Computed values

At the DD-PBE0 level, V_O in a-In-Ga-Zn-O (In:Ga:Zn = 3:1:1) (30 potential electron traps sampled, Fermi level at the conduction band bottom) (remark: a learned potential made the glass; not checked against measurements) shows a fraction of sites with stable charge state 0 of 60 % and a fraction of sites with stable charge state +2 of 40 %.